- BiTe (bismuth monotelluride) in F-43m: rSCAN total energy with respect to the NaCl-type structure 282.4 meV per atom
- ZnSe (zinc monoselenide), initial space group R3m: HSE06 (remark: doubtful: it includes the strain energy of another functional's geometry) total energy with respect to the NaCl-type structure -329.7 meV per atom
- HgO (mercury oxide) in P63mc: HSE06 (remark: doubtful: it includes the strain energy of another functional's geometry) total energy with respect to the NaCl-type structure -56.33 meV per atom
- wurtzite mercury(II) selenide: PET-OMat-S (machine-learned potential) total energy with respect to the NaCl-type structure -149.8 meV per atom